Calculated properties

At the DFT-r2SCAN level, Ca2Cu4Sn3Ge (P-4m2) shows a states at the Fermi level per eV per atom of its element (Ca 3d) of 0.29, a states at the Fermi level per eV per atom of its element (Cu 3d) of 0.12, a states at the Fermi level per eV per atom of its element (Sn 5s) of 0.050, a states at the Fermi level per eV per atom of its element (Sn 5p) of 0.52, a states at the Fermi level per eV per atom of its element (Ge 4s) of 0.082 and a states at the Fermi level per eV per atom of its element (Ge 4p) of 0.37.
At the DFT-r2SCAN level, LaPdPtAl (P-6m2) shows a states at the Fermi level per eV per atom of its element (La 5d) of 0.59, a states at the Fermi level per eV per atom of its element (La 4f) of 0.088, a states at the Fermi level per eV per atom of its element (Pd 4d) of 0.13, a states at the Fermi level per eV per atom of its element (Pt 5d) of 0.15 and a states at the Fermi level per eV per atom of its element (Al 3p) of 0.56.
According to DFT-r2SCAN, Ca4MgPd3 (I4/mcm) has a states at the Fermi level per eV per atom of its element (Ca 3d) of 0.35 and a states at the Fermi level per eV per atom of its element (Pd 4d) of 0.096.
According to DFT-r2SCAN, TmIn3 (Pm-3m) has a states at the Fermi level per eV per atom of its element (Tm 5d) of 0.56, a states at the Fermi level per eV per atom of its element (In 5s) of 0.14 and a states at the Fermi level per eV per atom of its element (In 5p) of 0.28.
According to DFT-r2SCAN, SrIr2As2 (I4/mmm) has a states at the Fermi level per eV per atom of its element (Sr 4d) of 0.44, a states at the Fermi level per eV per atom of its element (Ir 5d) of 0.35, a states at the Fermi level per eV per atom of its element (As 4s) of 0.039 and a states at the Fermi level per eV per atom of its element (As 4p) of 0.27.
At the DFT-r2SCAN level, V4CrAl (C2/m) shows a states at the Fermi level per eV per atom of its element (V 3d) of 0.74, a states at the Fermi level per eV per atom of its element (Cr 3d) of 0.73 and a states at the Fermi level per eV per atom of its element (Al 3p) of 0.19.
At the DFT-r2SCAN level, Zr2Pt2Ga (C2/c) shows a states at the Fermi level per eV per atom of its element (Zr 4d) of 1.32, a states at the Fermi level per eV per atom of its element (Pt 5d) of 0.31, a states at the Fermi level per eV per atom of its element (Ga 4s) of 0.036 and a states at the Fermi level per eV per atom of its element (Ga 4p) of 0.45.
According to DFT-r2SCAN, Ti8Zn2C3N3 (P-3m1) has a states at the Fermi level per eV per atom of its element (Ti 3d) of 0.60, a states at the Fermi level per eV per atom of its element (Zn 3d) of 0.022, a states at the Fermi level per eV per atom of its element (C 2p) of 0.052 and a states at the Fermi level per eV per atom of its element (N 2p) of 0.069.
According to DFT-r2SCAN, Ba6PdAg3 (P21/c) has a states at the Fermi level per eV per atom of its element (Ba 5d) of 0.71, a states at the Fermi level per eV per atom of its element (Pd 4d) of 0.051 and a states at the Fermi level per eV per atom of its element (Ag 4d) of 0.015.
At the DFT-r2SCAN level, HfTiSnC (P63mc) shows a states at the Fermi level per eV per atom of its element (Hf 5d) of 0.47, a states at the Fermi level per eV per atom of its element (Ti 3d) of 0.78, a states at the Fermi level per eV per atom of its element (Sn 5s) of 0.022, a states at the Fermi level per eV per atom of its element (Sn 5p) of 0.21 and a states at the Fermi level per eV per atom of its element (C 2p) of 0.056.
At the r2SCAN+rVV10 level, Cs5PtSb2 (R-3m) shows a states at the Fermi level per eV per atom of its element (Pt 5d) of 1.16, a states at the Fermi level per eV per atom of its element (Sb 5s) of 0.004 and a states at the Fermi level per eV per atom of its element (Sb 5p) of 1.25.
At the DFT-r2SCAN level, LaY2Au2Zn2Si4 (Immm) shows a states at the Fermi level per eV per atom of its element (La 5d) of 0.70, a states at the Fermi level per eV per atom of its element (La 4f) of 0.061, a states at the Fermi level per eV per atom of its element (Y 4d) of 0.61, a states at the Fermi level per eV per atom of its element (Au 5d) of 0.098, a states at the Fermi level per eV per atom of its element (Zn 3d) of 0.015 and a states at the Fermi level per eV per atom of its element (Si 3p) of 0.19.
According to DFT-r2SCAN, MgCu8Zn2 (Immm) has a states at the Fermi level per eV per atom of its element (Cu 3d) of 0.082 and a states at the Fermi level per eV per atom of its element (Zn 3d) of 0.007.
According to DFT-r2SCAN, Sc4Ru2CuZn (R-3m) has a states at the Fermi level per eV per atom of its element (Sc 3d) of 0.57, a states at the Fermi level per eV per atom of its element (Ru 4d) of 0.30, a states at the Fermi level per eV per atom of its element (Cu 3d) of 0.13 and a states at the Fermi level per eV per atom of its element (Zn 3d) of 0.014.
At the DFT-r2SCAN level, Cu3FeS4 (P-43m) shows a states at the Fermi level per eV per atom of its element (Cu 3d) of 0.24, a states at the Fermi level per eV per atom of its element (Fe 3d) of 0.34 and a states at the Fermi level per eV per atom of its element (S 3p) of 0.41.
At the DFT-r2SCAN level, BaCuSn2 (Cmcm) shows a states at the Fermi level per eV per atom of its element (Ba 5d) of 0.42, a states at the Fermi level per eV per atom of its element (Cu 3d) of 0.057, a states at the Fermi level per eV per atom of its element (Sn 5s) of 0.024 and a states at the Fermi level per eV per atom of its element (Sn 5p) of 0.30.
At the DFT-r2SCAN level, Ta5Nb2Ni6 (R-3m) shows a states at the Fermi level per eV per atom of its element (Ta 5d) of 0.90, a states at the Fermi level per eV per atom of its element (Nb 4d) of 1.42 and a states at the Fermi level per eV per atom of its element (Ni 3d) of 0.81.
At the DFT-r2SCAN level, Ba2Ir2Zn3Ga (Cm) shows a states at the Fermi level per eV per atom of its element (Ba 5d) of 0.63, a states at the Fermi level per eV per atom of its element (Ir 5d) of 0.61, a states at the Fermi level per eV per atom of its element (Zn 3d) of 0.016, a states at the Fermi level per eV per atom of its element (Ga 4s) of 0.066 and a states at the Fermi level per eV per atom of its element (Ga 4p) of 0.64.
At the DFT-r2SCAN level, TaRuPd2 (P4/mmm) shows a states at the Fermi level per eV per atom of its element (Ta 5d) of 0.30, a states at the Fermi level per eV per atom of its element (Ru 4d) of 1.39 and a states at the Fermi level per eV per atom of its element (Pd 4d) of 0.60.
According to DFT-r2SCAN, DyMgIn (P-62m) has a states at the Fermi level per eV per atom of its element (Dy 5d) of 0.26, a states at the Fermi level per eV per atom of its element (In 5s) of 0.001 and a states at the Fermi level per eV per atom of its element (In 5p) of 0.087.
According to DFT-r2SCAN, Ra2LuReO6 (Fm-3m) has a states at the Fermi level per eV per atom of its element (Ra 6d) of 0.078, a states at the Fermi level per eV per atom of its element (Lu 5d) of 0.15, a states at the Fermi level per eV per atom of its element (Lu 4f) of 0.015, a states at the Fermi level per eV per atom of its element (Re 5d) of 2.41 and a states at the Fermi level per eV per atom of its element (O 2p) of 0.25.
At the DFT-r2SCAN level, BaSr2In9 (R-3m) shows a states at the Fermi level per eV per atom of its element (Ba 5d) of 0.59, a states at the Fermi level per eV per atom of its element (Sr 4d) of 0.45, a states at the Fermi level per eV per atom of its element (In 5s) of 0.11 and a states at the Fermi level per eV per atom of its element (In 5p) of 0.37.
At the DFT-r2SCAN level, LaTiGe (P4/nmm) shows a states at the Fermi level per eV per atom of its element (La 5d) of 0.51, a states at the Fermi level per eV per atom of its element (La 4f) of 0.056, a states at the Fermi level per eV per atom of its element (Ti 3d) of 0.72, a states at the Fermi level per eV per atom of its element (Ge 4s) of 0.008 and a states at the Fermi level per eV per atom of its element (Ge 4p) of 0.10.
According to DFT-r2SCAN, Sc6RhAl5 (Cmmm) has a states at the Fermi level per eV per atom of its element (Sc 3d) of 0.44, a states at the Fermi level per eV per atom of its element (Rh 4d) of 0.43 and a states at the Fermi level per eV per atom of its element (Al 3p) of 0.12.